Calculated properties

Within r2SCAN meta-GGA, Cu$_4$LaGeP$_2$ in P4/nmm, #129 is found to have a germanium 4s occupation number per atom of 1.5, a barycentre of the filled part of the Ge 4s band referenced to the Fermi energy of -9.45 eV, a germanium 4p occupation number per atom of 3.6, a barycentre of the filled part of the Ge 4p band referenced to the Fermi energy of -3.56 eV, a phosphorus 3p occupation number per atom of 3.7 and a barycentre of the filled part of the P 3p band referenced to the Fermi energy of -4.66 eV.
Within r2SCAN meta-GGA, NbSmNaKO$_5$ in P4/nmm, #129 is found to have a potassium 3p occupation number per atom of 6.0, a band center ε_3p − E$_{VBM}$ of occupied K states of -12.72 eV, a samarium 5d occupation number per atom of 1.2, a band center ε_5d − E$_{VBM}$ of occupied Sm states of -2.65 eV, a niobium 4d occupation number per atom of 2.6 and a band center ε_4d − E$_{VBM}$ of occupied Nb states of -3.42 eV.
Within r2SCAN meta-GGA, Co$_9$MgSc$_2$ in R$\bar{3}$m, #166 is found to have a scandium 3d occupation number per atom of 2.0, a barycentre of the filled part of the Sc 3d band referenced to the Fermi energy of -2.32 eV, a cobalt 3d occupation number per atom of 7.8 and a barycentre of the filled part of the Co 3d band referenced to the Fermi energy of -2.82 eV.
CdBiTlTe$_3$ in P2$_1$/m, #11 was studied in r2SCAN+rVV10, where its cadmium 4d occupation number per atom equals 10, its band center ε_4d − E$_{VBM}$ of occupied Cd states equals -8.37 eV, its tellurium 5s occupation number per atom equals 1.8, its band center ε_5s − E$_{VBM}$ of occupied Te states equals -10.33 eV, its tellurium 5p occupation number per atom equals 4.5 and its band center ε_5p − E$_{VBM}$ of occupied Te states equals -1.73 eV.
Within r2SCAN meta-GGA, Ga$_2$InSr$_8$ in Imm2, #44 is found to have a gallium 4p occupation number per atom of 3.6 and a barycentre of the filled part of the Ga 4p band referenced to the Fermi energy of -0.88 eV.
EuGa2Se4 in Cccm was studied in r2SCAN+rVV10, where its europium 5d occupation number per atom equals 1.2, its europium 4f occupation number per atom equals 7.0, its band center ε_4f − E$_{VBM}$ of occupied Eu states equals -0.07 eV, its gallium 4s occupation number per atom equals 1.0, its band center ε_4s − E$_{VBM}$ of occupied Ga states equals -8.50 eV and its gallium 4p occupation number per atom equals 1.7.
Within r2SCAN meta-GGA, SnIn$_3$Mg$_3$ in P6$_3$/m, #176 is found to have a tin 5p occupation number per atom of 2.6 and a barycentre of the filled part of the Sn 5p band referenced to the Fermi energy of -3.28 eV.
Sn$_3$Mg$_5$K$_2$ in I4/mmm, #139 was studied in r2SCAN meta-GGA, where its potassium 3p occupation number per atom equals 6.0, its barycentre of the filled part of the K 3p band referenced to the Fermi energy equals -15.37 eV, its tin 5s occupation number per atom equals 1.7, its barycentre of the filled part of the Sn 5s band referenced to the Fermi energy equals -7.23 eV, its tin 5p occupation number per atom equals 4.3 and its barycentre of the filled part of the Sn 5p band referenced to the Fermi energy equals -1.96 eV.
Within r2SCAN+rVV10, C$_{13}$H$_5$F$_5$O$_2$ in P2$_1$, #4 is found to have a carbon 2p occupation number per atom of 2.5, a band center ε_2p − E$_{VBM}$ of occupied C states of -5.74 eV, a hydrogen 1s occupation number per atom of 0.7, a band center ε_1s − E$_{VBM}$ of occupied H states of -6.48 eV, an oxygen 2p occupation number per atom of 4.4 and a band center ε_2p − E$_{VBM}$ of occupied O states of -4.62 eV.
Within r2SCAN meta-GGA, Nb2GeC MAX phase in P63/mmc is found to have a carbon 2p occupation number per atom of 3.2 and a barycentre of the filled part of the C 2p band referenced to the Fermi energy of -4.64 eV.
Within r2SCAN+rVV10, C$_{15}$H$_{16}$N$_2$O$_5$ in P2$_1$, #4 is found to have a carbon 2p occupation number per atom of 2.8, a band center ε_2p − E$_{VBM}$ of occupied C states of -4.69 eV, a hydrogen 1s occupation number per atom of 0.6, a band center ε_1s − E$_{VBM}$ of occupied H states of -6.03 eV, an oxygen 2p occupation number per atom of 4.5 and a band center ε_2p − E$_{VBM}$ of occupied O states of -3.76 eV.
Within r2SCAN meta-GGA, Ag$_2$NiMg$_8$ in C2/m, #12 is found to have a nickel 3d occupation number per atom of 9.2, a barycentre of the filled part of the Ni 3d band referenced to the Fermi energy of -1.49 eV, a silver 4d occupation number per atom of 9.9 and a barycentre of the filled part of the Ag 4d band referenced to the Fermi energy of -5.46 eV.